First-principles data

When VNO₂F₆ (space group C2/m) is calculated with r²SCAN+D3(BJ), the formation energy is -1.98 eV per atom.

When SnSSe (space group Ima2) (ordered Ima2 structure with 57% unlike-atom pairs) is calculated with r²SCAN+D3(BJ), the volume is 31.2 Å³ per atom.